Pt8Ga (space group I4/mmm); r2SCAN; mass density 19.90 g/cc; formation energy ΔEcp relative to the most competing phases 8 meV/atom; energy of cohesion 5.57 eV atom⁻¹; D(EF) 1.00 per eV per atom
CsLaCdSe₃ (space group Cmcm, #63); r²SCAN+rVV10; mass density 5.14 g/cc; formation energy ΔEcp relative to the most competing phases -8 meV/atom; energy of cohesion 4.05 eV atom⁻¹
TbH₂Br (space group R-3m, #166); HSE06 (remark: 4f levels left out); calculated minimum vertical gap between the valence and conduction bands 2.69 eV
YMoO3 (space group Pnma), gap: HSE06, wavelength: 589, thickness: 500; an independent-particle absorption spectrum (r²SCAN+U, shifted to HSE06's gap); calculated offset of the absorption edge above Eg 0.30 eV; n at 589 nm 2.35; birefringence Δn at 589 nm 0.105